| Crystal | Space group | System | Theory | Remark | Result | measured |
|---|---|---|---|---|---|---|
| Sr₃Hf₂O₇ | Ccce | - | HSE06 hybrid DFT | - | theoretical energy band gap 5.76 eV | - |
| PtAl2Se4 | P-3m1 | - | rev-vdW-DF2 | - | ΔE_f -0.55 eV/atom | - |
| (NH₄)₃CuAl₄(NH₃)F₁₆ | P1 | - | r2SCAN+rVV10 | - | G-modulus 31 GPa; E 79 GPa | - |
| CaIr₂Be₂ | I4/mmm | (112) slab | r2SCAN meta-GGA | - | vacuum work function 4.13 eV | - |
| Nb3V2Ge3C | P63/mcm | (11-22) surface | r2SCAN+rVV10 | - | specific surface energy 2.28 J/m2 | - |
| LiSr₂SiCl | P6₃/mmc | - | a learned potential, on slabs that it relaxed and DFT didn't | - | mean surface energy γ of the equilibrium morphology (slabs relaxed by ML force field, not by DFT) 0.53 J/m2; percentage area of the dominant form in the equilibrium habit, from slabs optimised with a machine-learned interatomic potential and not DFT 41 %; flatness of the Wulff polyhedron based on surface slabs relaxed only with a machine-learned force field 1.75; elongation of the Wulff construction from slabs optimized with a machine learning interatomic potential but not with DFT 1; sphericity Ψ of the Wulff construction from slabs optimized with a machine-learned interatomic potential and not with DFT 0.88 | - |
| Na₂B₅C₂N₃ | C222₁ | - | r2SCAN meta-GGA | - | net magnetic moment μ 0.00 μB per atom | - |
| SmCoAl | Pnma | - | r2SCAN meta-GGA | - | ΔE_f -0.29 eV/atom | - |
| 1T-VS₂ | - | - | r2SCAN+rVV10 | - | G-modulus 32 GPa; E 76 GPa | - |
| Ba₇Ga₃ | P6₃mc | (101̄0) slab | r2SCAN+rVV10 | - | vacuum work function 2.30 eV | - |
| Zr₂Si₂Te₃S₄ | P1̄ | - | the study of doping limits (r2SCAN+rVV10, against HSE06's band edges) | - | n-type doping limit below the CBM -0.69 eV | - |
| RbCuZnTe2 | I-4m2 | - | r2SCAN meta-GGA | - | ΔE_f -0.65 eV/atom | - |
| Sr₂RuO₄ | Pbam | - | r2SCAN meta-GGA | - | ρ_calc 5.75 g cm⁻³; ΔE vs. competing phases 83 meV per atom; atomisation energy per atom 5.31 eV/atom | Sr2RuO4 (K2NiF4 type, I4/mmm): density = 5.911 g/cm³ |
| NiSnF₈ | P1̄ | - | r2SCAN+rVV10 | - | ΔE_f -2.11 eV/atom | - |
| Nb3Ru | P4/mmm | - | r2SCAN meta-GGA | - | ΔE_f -0.22 eV/atom | - |
| LiRh₅In₆ | Pmmn | (010) slab | r2SCAN+rVV10 | - | specific surface energy 1.37 J/m2 | - |
| AgHgCdGaS₄ | Pc | - | r2SCAN meta-GGA | - | ρ_calc 5.44 g cm⁻³; ΔE vs. competing phases 9 meV per atom; atomisation energy per atom 2.95 eV/atom | - |
| Cs4Ag2VAsTe8 | P-1 | - | HSE06 hybrid DFT | - | theoretical E_g^SOC 0.98 eV | - |
| CsPtGa4Ge2 | P4/mmm | - | r2SCAN+rVV10 | - | ρ_calc 6.83 g cm⁻³; ΔE vs. competing phases 35 meV per atom; atomisation energy per atom 3.71 eV/atom; Fermi-level density of states 0.30 per eV per atom | - |
| HgIn2HfS6 | I41/amd | - | r2SCAN+rVV10 | - | net magnetic moment μ 0.00 μB per atom | - |
| Mg₄As₂Se | Fd3̄m | - | r2SCAN meta-GGA | - | net magnetic moment μ 0.00 μB per atom | - |
| NiPtSn | P6₃/mmc | (0001) slab | r2SCAN meta-GGA | on the NiSn side of (0001), with the saddle 0.01 eV below the gas | DFT-r2SCAN reaction barrier for H₂S dissociation starting from the free molecule and clean surface 0.00 eV | - |
| Y₁₇Zr₂₀N₄₀ | R3̄m | - | DFT (PBEsol) | - | ρ_calc 6.28 g cm⁻³; ΔE vs. competing phases 51 meV per atom; Fermi-level density of states 0.15 per eV per atom | - |
| K₂Nd₁₈Te₂₁ | P6̄2m | - | r2SCAN+rVV10 | - | bulk modulus 42 GPa | - |
| YCo₃B₂ | P6/mmm | (112̄1) slab | r2SCAN meta-GGA | - | vacuum work function 3.87 eV | - |
| Zn₂Al₂Se₅ | P2₁ | As on the Se site | r2SCAN, against HSE06's band edges | - | donor ionisation energy (E_C − E_D) 2.62 eV; acceptor level above the VBM 0.64 eV; depth of the deepest CTL from the closest band edge 0.64 eV; acceptor-related emission peak energy 1.99 eV; classical capture barrier height in the configuration coordinate diagram 2.20 eV | - |
| PbB₂O₄ | R3c | (101̄4) slab | r2SCAN meta-GGA | - | specific surface energy 0.27 J/m2 | - |
| BiAs | R32 | - | r2SCAN+D4 | - | volume per atom 30.8 Å³ per atom | - |
| PbPd₇BrF₁₅ | R3 | - | r2SCAN0 | - | theoretical energy band gap 3.64 eV | - |
| MgTaZn₆ | Fm3̄m | - | r2SCAN meta-GGA | - | net magnetic moment μ 0.00 μB per atom | - |
| Fe15Rh8B6 | Fm-3m | (100) surface | r2SCAN meta-GGA | - | specific surface energy 2.40 J/m2 | - |
| ordered Mg₀.₂₅Zn₀.₇₅Te | I4̄2m | - | r2SCAN+rVV10 | - | volume per atom 29.5 Å³ per atom | - |